{"formula": "Cu5Ga intermetallic", "sg": "Cmmm, no. 65", "xc": "GGA-PBEsol", "remark": "without LO-TO splitting", "ω_max(Γ) [cm^-1]": 240}
{"formula": "HfSn4S10 (hafnium tin sulfide)", "sg": "C2/m, no. 12", "xc": "rMS-RPBEl", "remark": "doubtful: it includes the strain energy of another functional's geometry", "ΔHf [eV per atom]": -0.52}
{"formula": "MgCdSe2", "sg": "R3m", "xc": "WC", "ΔE (vs. P-4m2 phase) [meV per atom]": 0.27}
{"formula": "scandium orthoniobate", "sg": "Cmc2_1, no. 36", "xc": "PET-MAD-S 1.6 (machine-learned potential)", "remark": "without LO-TO splitting", "ω_max(Γ) [cm^-1]": 921}